DFT results

Formula  Symmetry  System  measured  Theory  Result
BaCu3In  I4mm, no. 107  -  -  DFT (LDA)  average DOS within approximately ±0.2 eV of the Fermi level 0.400 states/eV per atom
LaIrRh  Imma, no. 74  -  -  MS-B86bl  average DOS within approximately ±0.2 eV of the Fermi level 0.551 states/eV per atom
MoOBr2I2  C2/m, no. 12  -  -  r2SCAN+rVV10  average DOS within approximately ±0.2 eV of the Fermi level 0.272 states/eV per atom
TiTaNi  Fmmm, no. 69  -  -  DFT-r2SCAN  average DOS within approximately ±0.2 eV of the Fermi level 0.989 states/eV per atom; isotropically averaged Drude plasma energy 3.476 eV; ρ0λ averaged over transport directions 11.81 10⁻¹⁶ Ω m²
Cu2ZnSiTe4  I-4, no. 82  -  Cu2ZnSiTe4 (stannite, I-42m): band gap 1.47 eV (300 K, direct)  evGW0@r2SCAN  theoretical minimum direct band gap 1.265 eV
NaBeN  P6_3/mmc, no. 194  -  -  MACE-MPA-0 (machine-learned potential)  elastic modulus C44 32.88 GPa; Poisson's ratio νH in the Hill approximation 0.235; longitudinal sound speed in the polycrystalline material 8.521 km s⁻¹; polycrystalline transverse sound velocity 5.018 km s⁻¹; Debye characteristic temperature from elastic data 753.8 K
ZnMg3SeTe2S  Pm, no. 6  -  -  DFT-PBEsol  ε∞ (isotropic average) 5.826; directionally averaged long-wavelength refractive index 2.414
Ta2NbSe6H3  Cm  -  -  rVV10  compression modulus 53 GPa
Au4Si  I-42m, no. 121  -1.5% uniaxial strain parallel to [110]  -  DFT-HSE06  average DOS within approximately ±0.2 eV of the Fermi level 0.090 states/eV per atom; ΔE vs. the undeformed cell 0.373 meV atom⁻¹; uniaxial normal stress (compression negative) -0.532 GPa
Ge2SiC  P-4m2, no. 115  +2.25% uniaxial strain parallel to [110]  -  DFT-r2SCAN  lattice parameter a 3.600 Å; lattice parameter c 5.122 Å; D_calc 4.638 g/cm^3; avg. NN distance rNN 2.159 Å; distance from carbon to the closest atom in its first coordination shell 2.103 Å; distance from C to its farthest first-shell neighbor 2.103 Å
TiV2Ga3  Cmmm, no. 65  +1.2% uniaxial strain parallel to [010]  -  DFT-r2SCAN  minimum optical phonon frequency ω_min at the Γ point (imaginary modes negative) 173.6 cm-1
Cd2Ga2O5  R3m, no. 160  -  -  MACE-MPA-0 (machine-learned potential)  elastic modulus C44 22.93 GPa; Poisson's ratio νH in the Hill approximation 0.415; longitudinal sound speed in the polycrystalline material 5.037 km s⁻¹; polycrystalline transverse sound velocity 1.916 km s⁻¹; Debye characteristic temperature from elastic data 274.3 K
AgAuNi10  C2/m  -  -  PET-OMat-S (machine-learned potential)  arithmetic mean of the Voigt and Reuss shear moduli 71.07 GPa; E_VRH 188.7 GPa; max. Γ phonon freq. (computed cell) 277.5 cm-1; enthalpy of mixing ΔH_mix from the Cmmm end members AuNi5 and AgNi5 -1.723 meV atom⁻¹; Poisson's ratio νH in the Hill approximation 0.328; longitudinal sound speed in the polycrystalline material 5.177 km s⁻¹
LaPdGa2Si  I4mm, no. 107  -  -  DFT-r2SCAN  phonon contribution to the basal-plane electrical resistivity at 300 K 24.47 μΩ·cm; phonon-limited resistivity along the c axis at 300 K 24.64 μΩ·cm; λe-ph 0.387; electron mean free path (EMFP) at 300 K 9.075 nm
BeAgAuGeS4  I-4  -  -  DFT-HSE06  D_calc 5.436 g/cm^3; avg. NN distance rNN 2.252 Å; lattice parameter a 5.078 Å; lattice parameter c 12.19 Å; mean distance between the gold site and the 4 closest atoms 2.523 Å
BaSrHgSb2  Cmc2_1, no. 36  -  -  DFT-PBEsol  minimum optical phonon frequency ω_min at the Γ point (imaginary modes negative) 36.09 cm-1